Crystal; Space group; Functional; Formation energy [eV/atom]
Na2BaInF8; P2/m; r2SCAN meta-GGA; -2.93
HfRh4Zn2Al; P4/mmm; r2SCAN meta-GGA; -0.89
Tl3USb3S8; R-3m; r²SCAN+rVV10; -0.64
ordered Hf0.5Ti0.5Pd7; P4/mmm; r2SCAN meta-GGA; -0.41
TlSnGe2Br8; P-1; r²SCAN+rVV10; -0.63
KOsCl6; C2/c; r²SCAN+rVV10; -1.14
Sr8AuBi5; I-4; r²SCAN+rVV10; -1.07
Ni6IrZn5; Immm; r2SCAN meta-GGA; -0.17
Ba16Re6O37; C2/m; r2SCAN meta-GGA; -2.63
TaCo2Ru; P4/mmm; r2SCAN meta-GGA; -0.15
Sc9ZrIn2; P4/mmm; r2SCAN meta-GGA; -0.21
Sc4Pb2N; I4/mmm; r2SCAN meta-GGA; -1.05
Ba3Ge2Si; Pnma; r2SCAN meta-GGA; -0.58
LaIr4In6; I-42m; r2SCAN meta-GGA; -0.40
Tl2UBr4F2; C2/m; r²SCAN+U; -1.98
CsMn2P6O18; P-1; r²SCAN+U; -2.42
Fr2NaGdI6; Fm-3m; r²SCAN+rVV10; -1.66
RbCeMnS3; Cmcm; r²SCAN+rVV10; -1.77
KSrSb; P4/nmm; r²SCAN+rVV10; -0.92
Fe2Co2Ni2GaAl; P-4m2; r2SCAN meta-GGA; -0.32
Y2AuAl; P4/mmm; r2SCAN meta-GGA; -0.64
Ca6As2PCl3; C2/m; r²SCAN+rVV10; -1.95
V2RuPt; C2/m; r2SCAN meta-GGA; -0.46
Tb2Ni2Sn; Immm; r2SCAN meta-GGA; -0.60